Within HSE06 hybrid DFT, Ba2ScBiO2Te3 [#8] (remark: doubtful: it includes the strain energy of another functional's geometry) is found to have a ΔH_mix relative to Ba2Bi2O2Te3 (C2/m) and Ba2Sc2O2Te3 (C2/m) of 8.714 meV per atom.